* GaN, Zn_Ga-H_i pair, charge 0: r2SCAN (remark: such values missed their lab check, which had only other elements) Ga 2p binding-energy shift from the defect-free crystal in the initial-state approximation (average of 3 atoms 3.0 Å from the defect center) 0.12 eV, Ga 2p binding-energy shift from the defect-free crystal in the initial-state approximation (average of 3 atoms 3.2 Å from the defect center) -0.11 eV, Ga 2p binding-energy shift from the defect-free crystal in the initial-state approximation (average of 3 atoms 3.5 Å from the defect center) 0.01 eV